{"compound": "MnFe2In3O9", "space_group": "Cmcm", "method": "r2SCAN+U", "energy gain of the lowest magnetic state found (collinear or noncollinear) over the trial's own order [meV per magnetic atom]": 4.4, "stabilisation energy of non-collinear magnetic order at fixed crystal structure [meV per magnetic atom]": 3.0, "angle between moments on the nearest non-collinearly aligned neighbours [°]": 103, "energy gain of noncollinear order over the lowest collinear state [meV per magnetic atom]": 2.3, "E(lowest coplanar or collinear) − E(noncoplanar) [meV per magnetic atom]": 0.0, "EFM − E_min (minimum over collinear and non-collinear orders) [meV per magnetic atom]": 181}
{"compound": "copper mercury oxide CuHgO2", "space_group": "C2/m, monoclinic", "method": "r2SCAN+U+rVV10", "energy gain of the lowest magnetic state found (collinear or noncollinear) over the trial's own order [meV per magnetic atom]": 0.0, "stabilisation energy of non-collinear magnetic order at fixed crystal structure [meV per magnetic atom]": 0.0, "energy gain of noncollinear order over the lowest collinear state [meV per magnetic atom]": 0.0, "E(lowest coplanar or collinear) − E(noncoplanar) [meV per magnetic atom]": 0.0, "EFM − E_min (minimum over collinear and non-collinear orders) [meV per magnetic atom]": 11, "μ₀M (noncollinearity allowed) [T]": 0.00}
{"compound": "Fe3AsO6", "space_group": "Cm, monoclinic", "method": "r2SCAN+U", "energy gain of the lowest magnetic state found (collinear or noncollinear) over the trial's own order [meV per magnetic atom]": 13.6, "stabilisation energy of non-collinear magnetic order at fixed crystal structure [meV per magnetic atom]": 11.4, "angle between moments on the nearest non-collinearly aligned neighbours [°]": 143, "energy gain of noncollinear order over the lowest collinear state [meV per magnetic atom]": 13.6, "E(lowest coplanar or collinear) − E(noncoplanar) [meV per magnetic atom]": 0.0, "EFM − E_min (minimum over collinear and non-collinear orders) [meV per magnetic atom]": 216}
{"compound": "magnesium manganese telluride MgMnTe2", "space_group": "P3m1, trigonal", "method": "r2SCAN+rVV10", "energy gain of the lowest magnetic state found (collinear or noncollinear) over the trial's own order [meV per magnetic atom]": 7.7, "stabilisation energy of non-collinear magnetic order at fixed crystal structure [meV per magnetic atom]": 6.8, "angle between moments on the nearest non-collinearly aligned neighbours [°]": 120, "energy gain of noncollinear order over the lowest collinear state [meV per magnetic atom]": 6.5, "E(lowest coplanar or collinear) − E(noncoplanar) [meV per magnetic atom]": 0.0, "EFM − E_min (minimum over collinear and non-collinear orders) [meV per magnetic atom]": 69}
{"compound": "lithium manganese bismuth telluride Li3MnBiTe", "space_group": "R-3m, rhombohedral", "method": "r2SCAN+rVV10", "energy gain of the lowest magnetic state found (collinear or noncollinear) over the trial's own order [meV per magnetic atom]": 8.2, "stabilisation energy of non-collinear magnetic order at fixed crystal structure [meV per magnetic atom]": 8.0, "angle between moments on the nearest non-collinearly aligned neighbours [°]": 120, "energy gain of noncollinear order over the lowest collinear state [meV per magnetic atom]": 7.7, "E(lowest coplanar or collinear) − E(noncoplanar) [meV per magnetic atom]": 0.0, "EFM − E_min (minimum over collinear and non-collinear orders) [meV per magnetic atom]": 78}
{"compound": "BaTiIrO6", "space_group": "P312", "method": "r2SCAN", "energy gain of the lowest magnetic state found (collinear or noncollinear) over the trial's own order [meV per magnetic atom]": 4.1, "stabilisation energy of non-collinear magnetic order at fixed crystal structure [meV per magnetic atom]": 2.7, "energy gain of noncollinear order over the lowest collinear state [meV per magnetic atom]": 2.5}
{"compound": "copper molybdenum oxide CuMoO3", "space_group": "R-3m, rhombohedral", "method": "r2SCAN+U+rVV10", "energy gain of the lowest magnetic state found (collinear or noncollinear) over the trial's own order [meV per magnetic atom]": 0.0, "stabilisation energy of non-collinear magnetic order at fixed crystal structure [meV per magnetic atom]": 0.0, "energy gain of noncollinear order over the lowest collinear state [meV per magnetic atom]": 0.0, "E(lowest coplanar or collinear) − E(noncoplanar) [meV per magnetic atom]": 0.0, "EFM − E_min (minimum over collinear and non-collinear orders) [meV per magnetic atom]": 7, "μ₀M (noncollinearity allowed) [T]": 0.00}
{"compound": "FeO(OH) (iron oxyhydroxide)", "space_group": "Cm, monoclinic", "method": "r2SCAN+U+rVV10", "energy gain of the lowest magnetic state found (collinear or noncollinear) over the trial's own order [meV per magnetic atom]": 8.3, "stabilisation energy of non-collinear magnetic order at fixed crystal structure [meV per magnetic atom]": 6.6, "angle between moments on the nearest non-collinearly aligned neighbours [°]": 153, "energy gain of noncollinear order over the lowest collinear state [meV per magnetic atom]": 7.7, "E(lowest coplanar or collinear) − E(noncoplanar) [meV per magnetic atom]": 0.0, "EFM − E_min (minimum over collinear and non-collinear orders) [meV per magnetic atom]": 185}
{"compound": "Ba3SrAl2Os2O12", "space_group": "Pn-3m", "method": "r2SCAN", "energy gain of the lowest magnetic state found (collinear or noncollinear) over the trial's own order [meV per magnetic atom]": 5.4, "stabilisation energy of non-collinear magnetic order at fixed crystal structure [meV per magnetic atom]": 2.6, "angle between moments on the nearest non-collinearly aligned neighbours [°]": 122, "energy gain of noncollinear order over the lowest collinear state [meV per magnetic atom]": 2.4, "E(lowest coplanar or collinear) − E(noncoplanar) [meV per magnetic atom]": 2.4, "EFM − E_min (minimum over collinear and non-collinear orders) [meV per magnetic atom]": 81}
{"compound": "CuSiO3 (copper metasilicate)", "space_group": "Pmma, orthorhombic", "method": "r2SCAN+U+rVV10", "energy gain of the lowest magnetic state found (collinear or noncollinear) over the trial's own order [meV per magnetic atom]": 0.0, "stabilisation energy of non-collinear magnetic order at fixed crystal structure [meV per magnetic atom]": 0.0, "energy gain of noncollinear order over the lowest collinear state [meV per magnetic atom]": 0.0, "E(lowest coplanar or collinear) − E(noncoplanar) [meV per magnetic atom]": 0.0, "EFM − E_min (minimum over collinear and non-collinear orders) [meV per magnetic atom]": 2, "μ₀M (noncollinearity allowed) [T]": 0.00}
{"compound": "La2CuO4 (lanthanum cuprate)", "space_group": "Cmce, orthorhombic", "method": "r2SCAN+U", "energy gain of the lowest magnetic state found (collinear or noncollinear) over the trial's own order [meV per magnetic atom]": 0.0, "stabilisation energy of non-collinear magnetic order at fixed crystal structure [meV per magnetic atom]": 0.0, "energy gain of noncollinear order over the lowest collinear state [meV per magnetic atom]": 0.0, "E(lowest coplanar or collinear) − E(noncoplanar) [meV per magnetic atom]": 0.0, "EFM − E_min (minimum over collinear and non-collinear orders) [meV per magnetic atom]": 181, "μ₀M (noncollinearity allowed) [T]": 0.00}
{"compound": "Na3SrCrW2ReO12", "space_group": "P1", "method": "r2SCAN+U", "energy gain of the lowest magnetic state found (collinear or noncollinear) over the trial's own order [meV per magnetic atom]": 0.0, "stabilisation energy of non-collinear magnetic order at fixed crystal structure [meV per magnetic atom]": 0.0, "energy gain of noncollinear order over the lowest collinear state [meV per magnetic atom]": 0.0, "E(lowest coplanar or collinear) − E(noncoplanar) [meV per magnetic atom]": 0.0, "EFM − E_min (minimum over collinear and non-collinear orders) [meV per magnetic atom]": 110, "μ₀M (noncollinearity allowed) [T]": 0.00}
{"compound": "magnesium vanadium oxide MgV3O9", "space_group": "C2/c, monoclinic", "method": "r2SCAN", "energy gain of the lowest magnetic state found (collinear or noncollinear) over the trial's own order [meV per magnetic atom]": 0.0, "stabilisation energy of non-collinear magnetic order at fixed crystal structure [meV per magnetic atom]": 0.0, "energy gain of noncollinear order over the lowest collinear state [meV per magnetic atom]": 0.0, "E(lowest coplanar or collinear) − E(noncoplanar) [meV per magnetic atom]": 0.0, "EFM − E_min (minimum over collinear and non-collinear orders) [meV per magnetic atom]": 0.0, "μ₀M (noncollinearity allowed) [T]": 0.06}
{"compound": "potassium ruthenium molybdenum oxide KRu3Mo2O14", "space_group": "R-3m, rhombohedral", "method": "r2SCAN+U", "energy gain of the lowest magnetic state found (collinear or noncollinear) over the trial's own order [meV per magnetic atom]": 15.1, "stabilisation energy of non-collinear magnetic order at fixed crystal structure [meV per magnetic atom]": 21.1, "angle between moments on the nearest non-collinearly aligned neighbours [°]": 120, "energy gain of noncollinear order over the lowest collinear state [meV per magnetic atom]": 15.1, "E(lowest coplanar or collinear) − E(noncoplanar) [meV per magnetic atom]": 0.0, "EFM − E_min (minimum over collinear and non-collinear orders) [meV per magnetic atom]": 117}
{"compound": "Fe3O4 (iron(II,III) oxide)", "space_group": "Imma, orthorhombic", "method": "r2SCAN+U", "energy gain of the lowest magnetic state found (collinear or noncollinear) over the trial's own order [meV per magnetic atom]": 2.0, "stabilisation energy of non-collinear magnetic order at fixed crystal structure [meV per magnetic atom]": 1.6, "energy gain of noncollinear order over the lowest collinear state [meV per magnetic atom]": 2.0, "EFM − E_min (minimum over collinear and non-collinear orders) [meV per magnetic atom]": 180}
{"compound": "Ba3Fe3CrW3O18", "space_group": "P3, trigonal", "method": "r2SCAN+U", "energy gain of the lowest magnetic state found (collinear or noncollinear) over the trial's own order [meV per magnetic atom]": 10.3, "stabilisation energy of non-collinear magnetic order at fixed crystal structure [meV per magnetic atom]": 12.5, "energy gain of noncollinear order over the lowest collinear state [meV per magnetic atom]": 9.2, "E(lowest coplanar or collinear) − E(noncoplanar) [meV per magnetic atom]": 0.0, "EFM − E_min (minimum over collinear and non-collinear orders) [meV per magnetic atom]": 159}
{"compound": "strontium copper oxide SrCu2O3", "space_group": "Cmmm, orthorhombic", "method": "r2SCAN+U", "energy gain of the lowest magnetic state found (collinear or noncollinear) over the trial's own order [meV per magnetic atom]": 0.0, "stabilisation energy of non-collinear magnetic order at fixed crystal structure [meV per magnetic atom]": 0.0, "energy gain of noncollinear order over the lowest collinear state [meV per magnetic atom]": 0.0, "E(lowest coplanar or collinear) − E(noncoplanar) [meV per magnetic atom]": 0.0, "EFM − E_min (minimum over collinear and non-collinear orders) [meV per magnetic atom]": 167, "μ₀M (noncollinearity allowed) [T]": 0.00}
{"compound": "Cu3Fe3Sc5CrO15", "space_group": "P31m, trigonal", "method": "r2SCAN+U+rVV10", "energy gain of the lowest magnetic state found (collinear or noncollinear) over the trial's own order [meV per magnetic atom]": 11.3, "stabilisation energy of non-collinear magnetic order at fixed crystal structure [meV per magnetic atom]": 14.1, "energy gain of noncollinear order over the lowest collinear state [meV per magnetic atom]": 11.2, "E(lowest coplanar or collinear) − E(noncoplanar) [meV per magnetic atom]": 0.0, "EFM − E_min (minimum over collinear and non-collinear orders) [meV per magnetic atom]": 201}
{"compound": "Li4Mn9Fe2GeO16", "space_group": "P-4m2, tetragonal", "method": "r2SCAN+U", "energy gain of the lowest magnetic state found (collinear or noncollinear) over the trial's own order [meV per magnetic atom]": 17.7, "stabilisation energy of non-collinear magnetic order at fixed crystal structure [meV per magnetic atom]": 15.5, "angle between moments on the nearest non-collinearly aligned neighbours [°]": 122, "energy gain of noncollinear order over the lowest collinear state [meV per magnetic atom]": 17.7, "E(lowest coplanar or collinear) − E(noncoplanar) [meV per magnetic atom]": 0.0, "EFM − E_min (minimum over collinear and non-collinear orders) [meV per magnetic atom]": 196}
{"compound": "calcium manganese iridium oxide CaMnIrO6", "space_group": "P-31c, trigonal", "method": "r2SCAN", "energy gain of the lowest magnetic state found (collinear or noncollinear) over the trial's own order [meV per magnetic atom]": 0.0, "stabilisation energy of non-collinear magnetic order at fixed crystal structure [meV per magnetic atom]": 0.0, "energy gain of noncollinear order over the lowest collinear state [meV per magnetic atom]": 0.0, "E(lowest coplanar or collinear) − E(noncoplanar) [meV per magnetic atom]": 0.0, "EFM − E_min (minimum over collinear and non-collinear orders) [meV per magnetic atom]": 116, "μ₀M (noncollinearity allowed) [T]": 0.00}
{"compound": "Na2Ti7V2TcO22", "space_group": "R-3, rhombohedral", "method": "r2SCAN+U", "energy gain of the lowest magnetic state found (collinear or noncollinear) over the trial's own order [meV per magnetic atom]": 24.9, "stabilisation energy of non-collinear magnetic order at fixed crystal structure [meV per magnetic atom]": 11.8, "angle between moments on the nearest non-collinearly aligned neighbours [°]": 120, "energy gain of noncollinear order over the lowest collinear state [meV per magnetic atom]": 11.8, "E(lowest coplanar or collinear) − E(noncoplanar) [meV per magnetic atom]": 0.0, "μ₀M (noncollinearity allowed) [T]": 0.00}
{"compound": "Fe3O(HPO4)2(OH)3", "space_group": "Cm, monoclinic", "method": "r2SCAN+U+rVV10", "energy gain of the lowest magnetic state found (collinear or noncollinear) over the trial's own order [meV per magnetic atom]": 9.0, "stabilisation energy of non-collinear magnetic order at fixed crystal structure [meV per magnetic atom]": 8.0, "angle between moments on the nearest non-collinearly aligned neighbours [°]": 129, "energy gain of noncollinear order over the lowest collinear state [meV per magnetic atom]": 9.0, "E(lowest coplanar or collinear) − E(noncoplanar) [meV per magnetic atom]": 0.0, "EFM − E_min (minimum over collinear and non-collinear orders) [meV per magnetic atom]": 125}
{"compound": "barium titanium rhenium oxide Ba2Ti5ReO14", "space_group": "R-3m, rhombohedral", "method": "r2SCAN+U", "energy gain of the lowest magnetic state found (collinear or noncollinear) over the trial's own order [meV per magnetic atom]": 18.1, "stabilisation energy of non-collinear magnetic order at fixed crystal structure [meV per magnetic atom]": 10.9, "angle between moments on the nearest non-collinearly aligned neighbours [°]": 120, "energy gain of noncollinear order over the lowest collinear state [meV per magnetic atom]": 10.9, "E(lowest coplanar or collinear) − E(noncoplanar) [meV per magnetic atom]": 0.0, "EFM − E_min (minimum over collinear and non-collinear orders) [meV per magnetic atom]": 160}
{"compound": "MnC4N6 (manganese dicyanamide)", "space_group": "Pnnm, orthorhombic", "method": "r2SCAN", "energy gain of the lowest magnetic state found (collinear or noncollinear) over the trial's own order [meV per magnetic atom]": 0.0, "stabilisation energy of non-collinear magnetic order at fixed crystal structure [meV per magnetic atom]": 0.0, "energy gain of noncollinear order over the lowest collinear state [meV per magnetic atom]": 0.0, "E(lowest coplanar or collinear) − E(noncoplanar) [meV per magnetic atom]": 0.0, "EFM − E_min (minimum over collinear and non-collinear orders) [meV per magnetic atom]": 13, "μ₀M (noncollinearity allowed) [T]": 0.00}
{"compound": "MnInO3 (indium manganite)", "space_group": "P63cm, hexagonal", "method": "r2SCAN+U", "energy gain of the lowest magnetic state found (collinear or noncollinear) over the trial's own order [meV per magnetic atom]": 5.9, "stabilisation energy of non-collinear magnetic order at fixed crystal structure [meV per magnetic atom]": 6.0, "angle between moments on the nearest non-collinearly aligned neighbours [°]": 120, "energy gain of noncollinear order over the lowest collinear state [meV per magnetic atom]": 5.9, "E(lowest coplanar or collinear) − E(noncoplanar) [meV per magnetic atom]": 0.0, "EFM − E_min (minimum over collinear and non-collinear orders) [meV per magnetic atom]": 45}
{"compound": "iron rhodium oxide Fe3RhO6", "space_group": "Cm, monoclinic", "method": "r2SCAN+U", "energy gain of the lowest magnetic state found (collinear or noncollinear) over the trial's own order [meV per magnetic atom]": 3.7, "stabilisation energy of non-collinear magnetic order at fixed crystal structure [meV per magnetic atom]": 8.0, "angle between moments on the nearest non-collinearly aligned neighbours [°]": 144, "energy gain of noncollinear order over the lowest collinear state [meV per magnetic atom]": 3.7, "E(lowest coplanar or collinear) − E(noncoplanar) [meV per magnetic atom]": 0.0, "EFM − E_min (minimum over collinear and non-collinear orders) [meV per magnetic atom]": 202}
{"compound": "Ca2Cu3Mn3Tc8O24", "space_group": "Pmmm, orthorhombic", "method": "r2SCAN+U", "energy gain of the lowest magnetic state found (collinear or noncollinear) over the trial's own order [meV per magnetic atom]": 2.9, "stabilisation energy of non-collinear magnetic order at fixed crystal structure [meV per magnetic atom]": 5.9, "angle between moments on the nearest non-collinearly aligned neighbours [°]": 107, "energy gain of noncollinear order over the lowest collinear state [meV per magnetic atom]": 2.9, "E(lowest coplanar or collinear) − E(noncoplanar) [meV per magnetic atom]": 0.0, "EFM − E_min (minimum over collinear and non-collinear orders) [meV per magnetic atom]": 186}
{"compound": "Li2Mn3GeO6", "space_group": "P31m", "method": "r2SCAN+U", "energy gain of the lowest magnetic state found (collinear or noncollinear) over the trial's own order [meV per magnetic atom]": 13.6, "stabilisation energy of non-collinear magnetic order at fixed crystal structure [meV per magnetic atom]": 15.3, "angle between moments on the nearest non-collinearly aligned neighbours [°]": 120, "energy gain of noncollinear order over the lowest collinear state [meV per magnetic atom]": 13.0, "E(lowest coplanar or collinear) − E(noncoplanar) [meV per magnetic atom]": 0.0, "EFM − E_min (minimum over collinear and non-collinear orders) [meV per magnetic atom]": 132}
{"compound": "cadmium manganese oxide CdMn3O4", "space_group": "P-43m, cubic", "method": "r2SCAN+U", "energy gain of the lowest magnetic state found (collinear or noncollinear) over the trial's own order [meV per magnetic atom]": 10.7, "stabilisation energy of non-collinear magnetic order at fixed crystal structure [meV per magnetic atom]": 12.2, "angle between moments on the nearest non-collinearly aligned neighbours [°]": 127, "energy gain of noncollinear order over the lowest collinear state [meV per magnetic atom]": 9.3, "E(lowest coplanar or collinear) − E(noncoplanar) [meV per magnetic atom]": 0.0, "EFM − E_min (minimum over collinear and non-collinear orders) [meV per magnetic atom]": 111}
{"compound": "LaCu3FeTc3O12", "space_group": "R-3, rhombohedral", "method": "r2SCAN+U", "energy gain of the lowest magnetic state found (collinear or noncollinear) over the trial's own order [meV per magnetic atom]": 8.2, "stabilisation energy of non-collinear magnetic order at fixed crystal structure [meV per magnetic atom]": 6.6, "angle between moments on the nearest non-collinearly aligned neighbours [°]": 55, "energy gain of noncollinear order over the lowest collinear state [meV per magnetic atom]": 8.2, "E(lowest coplanar or collinear) − E(noncoplanar) [meV per magnetic atom]": 0.0, "EFM − E_min (minimum over collinear and non-collinear orders) [meV per magnetic atom]": 191}
{"compound": "Cu3FeGaRh3O9", "space_group": "P3m1, trigonal", "method": "r2SCAN+U+rVV10", "energy gain of the lowest magnetic state found (collinear or noncollinear) over the trial's own order [meV per magnetic atom]": 0.0, "stabilisation energy of non-collinear magnetic order at fixed crystal structure [meV per magnetic atom]": 1.2, "energy gain of noncollinear order over the lowest collinear state [meV per magnetic atom]": 0.0, "EFM − E_min (minimum over collinear and non-collinear orders) [meV per magnetic atom]": 14}
{"compound": "copper iron oxide Cu4Fe2O5", "space_group": "Pc, monoclinic", "method": "r2SCAN+U", "energy gain of the lowest magnetic state found (collinear or noncollinear) over the trial's own order [meV per magnetic atom]": 13.7, "stabilisation energy of non-collinear magnetic order at fixed crystal structure [meV per magnetic atom]": 10.0, "angle between moments on the nearest non-collinearly aligned neighbours [°]": 120, "energy gain of noncollinear order over the lowest collinear state [meV per magnetic atom]": 13.7, "E(lowest coplanar or collinear) − E(noncoplanar) [meV per magnetic atom]": 0.0, "EFM − E_min (minimum over collinear and non-collinear orders) [meV per magnetic atom]": 178}